crystal, space group, system, method, remark, transition level above valence band (+1/-1) [eV], transition level below conduction band (+1/-1) [eV]
CuPN2, I-42d, interstitial Cu, DD-RSH-CAM, further charges may be stable, 3.99, 0.14